{"formula": "monoclinic As3Be2SbSi2", "sg": "C2", "xc": "WC", "calculated band gap [eV]": 0.7}
{"formula": "rhombohedral CTaTiZn(11-20)", "sg": "R3m", "case": "6.1 Å thick", "xc": "HISS+SOC", "calculated band gap [eV]": 0.0}
{"formula": "orthorhombic Ga2In3MgO8", "sg": "Imm2", "xc": "LDA (VWN)", "calculated band gap [eV]": 0.0}
{"formula": "hexagonal AsBaGe", "sg": "P-6m2", "xc": "optB88-vdW", "calculated band gap [eV]": 0.0}
{"formula": "V5Al3", "sg": "I4/mmm", "case": "(100) surface, 7.3 Å film", "xc": "r²SCAN", "calculated band gap [eV]": 0.0}
{"formula": "monoclinic Mo6NbW3(010)", "sg": "P2_1/m", "case": "4.4 Å thick", "xc": "HSE06", "calculated band gap [eV]": 0.0}
{"formula": "monoclinic Cu5Ni6Ta(001)", "sg": "P2/m", "case": "18.4 Å thick", "xc": "HSE06", "calculated band gap [eV]": 0.0}
{"formula": "Mn2NiPtS4O16", "sg": "C2/m", "xc": "HSE06", "calculated band gap [eV]": 3.1}